Computed values

HSE06 (partly with r2SCAN force constants) + T-matrix and Boltzmann transport predicts that W on C's site in 4H-SiC [P63mc] (4H polytype, hexagonal (h) C site, charge +3, 1 unpaired electron, W relaxed off the site, like an interstitial beside a vacancy, no free-carrier scattering, 1e20 defects/cm³, averaged over directions) (remark: the same calculation in r2SCAN missed its lab check on dopants that give free carriers; the defect's scattering is probably a little low; leaves out scattering by the defect's spin or reorientation; from a small supercell, whose images affect the defect strongly) has a relative decrease in lattice thermal conductivity κL at 300 K of 81 % and an added lattice thermal resistivity Δ(1/κL) at 300 K of 9.2 m K/kW.
PBEsol (partly with r2SCAN force constants) + T-matrix and Boltzmann transport predicts that Fe on Zr's site in monoclinic ZrO2 [P21/c] (charge -1, 5 unpaired electrons, no free-carrier scattering, 1e20 defects/cm³, averaged over directions) (remark: the same calculation in r2SCAN missed its lab check on dopants that give free carriers; the defect's scattering is probably a little low; leaves out scattering by the defect's spin or reorientation; the host's anharmonic force constants fit less well than usual) has a relative decrease in lattice thermal conductivity κL at 300 K of 14 % and an added lattice thermal resistivity Δ(1/κL) at 300 K of 15 m K/kW.